First-principles data

r²SCAN gives a Zn atom (bonded to 4 O; 2.41 Å from the defect) at interstitial H (charge +1; as a hydroxyl; nearest metals Zn at 2.4 Å, In at 2.5 Å, Zn at 2.8 Å, Zn at 2.9 Å and Ga at 3.2 Å) in a-InGaZnO4 (low density, 4.75 g/cc) (remark: not checked against measurements; a learned potential made the glass; includes a lasting rearrangement of the glass; without the cell's charged background, about 0.2 eV higher per unit of positive charge; with the core hole its sign may differ) an initial-state chemical shift of the Zn 1s binding energy from its mean in the defect-free film of 0.42 eV and a Zn 1s binding energy shift without final-state effects, relative to the same atom in the absence of the defect of 0.21 eV.